WC predicts that In3Pb in Pm-3m (remark: doubtful) has a DOS near EF (about ±0.2 eV) of 0.397 states/eV per atom and an avg. Fermi velocity vF of 10.33 10⁵ m/s.